{"compound": "NiIr2Se4", "space_group": "Fd-3m", "method": "r2SCAN", "mean atoms-in-molecules (AIM) basin volume for Ni [Å3]": 14.9, "mean atoms-in-molecules (AIM) basin volume for Ir [Å3]": 17.0, "mean atoms-in-molecules (AIM) basin volume for Se [Å3]": 21.0}
{"compound": "Sc3CuS", "space_group": "Cmcm, No. 63", "method": "r2SCAN", "mean atoms-in-molecules (AIM) basin volume for Sc [Å3]": 13.7, "mean atoms-in-molecules (AIM) basin volume for Cu [Å3]": 31.3, "mean atoms-in-molecules (AIM) basin volume for S [Å3]": 24.9}
{"compound": "Mg2ZnN2", "space_group": "C2/m, No. 12", "method": "r2SCAN", "electron effective mass for density of states calculations [m_e]": 0.23, "effective density of states in the conduction band at room temperature [cm^-3]": 2.7e+18, "energy separation between the two lowest conduction bands [eV]": 2.66, "effective mass of a hole (m*_h) [m_e]": 2.1, "m*_DOS,h [m_e]": 8.5, "effective density of states in the valence band at room temperature [cm^-3]": 6.2e+20}
{"compound": "BaCaF4", "space_group": "I41/amd", "method": "r2SCAN", "avg. Bader charge (Ba) [e]": 1.70, "avg. Bader charge (Ca) [e]": 1.71, "avg. Bader charge (F) [e]": -0.85}